{"compound": "missing O atom near the interface of amorphous SiO2 with amorphous InGaZnO4", "system": "layer: amorphous InGaZnO4, distance from interface 1: 6.4 Å, bonded atoms: 1 Ga + 1 In + 1 Zn", "method": "HISS", "remark": "one site in one model; a metastable level in HSE06; the glass itself may hold the carrier; the same calculation in HSE06 missed its lab check", "ε(+1/0) − E_VBM, a-InGaZnO4 [eV]": 2.72}
{"compound": "oxygen interstitial close to the amorphous Al2O3/amorphous InGaZnO4 interface", "system": "2.3 Å from interface 1 in a-InGaZnO4, bonded to 2 O for q = +2 and to 2 Ga + 1 Zn for q = -2", "method": "r²SCAN", "remark": "one site in one model; a metastable level in HSE06; the glass itself may hold the carrier; includes a wider rearrangement of the stack; the same calculation in HSE06 missed its lab check", "ε(+2/+1) − E_VBM, a-InGaZnO4 [eV]": 0.13}